{"compound": "cristobalite-like germanium diselenide", "space_group": "I-42d, no. 122", "system": "Pt_Ge", "method": "DD-RSH-CAM", "nearest-neighbour Pt–Se distance, charge state -2 [angstrom]": 2.44, "displacement of Pt from the lattice site in charge state -2 [angstrom]": 0.03, "nearest-neighbour Pt–Se distance, charge state -3 [angstrom]": 2.43, "displacement of Pt from the lattice site in charge state -3 [angstrom]": 0.62, "nearest-neighbour Pt–Se distance, charge state -4 [angstrom]": 2.45, "displacement of Pt from the lattice site in charge state -4 [angstrom]": 0.81}
{"compound": "zinc-blende ZnSe", "space_group": "F-43m, no. 216", "system": "Pt_Zn", "method": "DFT-r2SCAN", "nearest-neighbour Pt–Se distance, charge state 0 [angstrom]": 2.47, "displacement of Pt from the lattice site in charge state 0 [angstrom]": 0.29, "nearest-neighbour Pt–Se distance, charge state -1 [angstrom]": 2.49, "displacement of Pt from the lattice site in charge state -1 [angstrom]": 0.19, "nearest-neighbour Pt–Se distance, charge state -2 [angstrom]": 2.40, "displacement of Pt from the lattice site in charge state -2 [angstrom]": 1.18}
{"compound": "2H-molybdenum diselenide", "system": "Pt_i", "method": "DD-RSH-CAM", "nearest-neighbour Pt–Se distance, charge state 0 [angstrom]": 2.32}